DFT results

## hydrolytic cleavage of the gallium–arsenic bond of the GaAs model compound Ga(OH)2(H2O)-AsH2 by H3O⁺ in aqueous acid, microsolvated with 1 extra H2O, 1 mol·L⁻¹ etchant, hydrolysis mechanism
ωB97M-V/SMD//B3LYP-D4 results
remark: this method missed its lab check; includes the metal's uptake of water; the metal may hold too few waters; with so few waters the separated reactants lie too high, so the etchant seems too reactive
electronic energy of the post-reaction complex with respect to the separated reactants: -62.9 kJ/mol

## scission by aqueous HF2⁻ of the Sn–N bond in a SnF3-NHSn(OH)3 cluster modeling the oxidized surface of tin nitride, plus 3 explicit H2O, etchant conc. 1 M, route beginning with attachment of the incoming group to the metal
ωB97M-V/SMD//B3LYP-D4 results
remark: this method missed its lab check; includes the metal's uptake of water; the metal may hold too few waters; forms with a further bridge, which can be much lower, were left out
electronic energy of the post-reaction complex with respect to the separated reactants: -346.6 kJ/mol

## aqueous oxidation of the Si-P bond of Si(OH)3-PH2 (a cluster model of phosphorus-doped silicon) by HO2⁻, 1 M etchant, +3 explicit H2O, multi-step oxidation
ωB97M-V/SMD//B3LYP-D4 results
remark: this method missed its lab check
electronic energy of the post-reaction complex with respect to the separated reactants: -488.3 kJ/mol

## SiCN etching by aqueous HF2⁻ plus NH4⁺ (cluster Si(CH3)(OH)2-NHSiH3, Si-N bond broken), reactants plus 3 explicit H2O, preformed etchant complex conc. 1 M, associative mechanism
ωB97M-V/SMD//B3LYP-D4 results
remark: this method missed its lab check
electronic energy of the post-reaction complex with respect to the separated reactants: -90.0 kJ/mol

## HF2⁻-mediated Si–Ge bond scission in the SiGe model cluster Si(GeH3)(OH)2-GeH3 in water, 6 added explicit waters, c(etchant) = 1 mol/L, along the associative path
ωB97M-V/SMD//B3LYP-D4 results
remark: this method missed its lab check
electronic energy of the post-reaction complex with respect to the separated reactants: -137.3 kJ/mol

## acid-mediated (H3O⁺) hydrolytic scission of the Si–O bond in aqueous Si(OH)3-OAl(OH)2(H2O) (a molecular model of aluminum silicate), 3 added explicit waters, c(etchant) = 1 mol/L, along the associative path
ωB97M-V/SMD//B3LYP-D4 results
remark: this method missed its lab check; includes the metal's uptake of water; the metal may hold too few waters; forms with a further bridge, which can be much lower, were left out
electronic energy of the post-reaction complex with respect to the separated reactants: -85.7 kJ/mol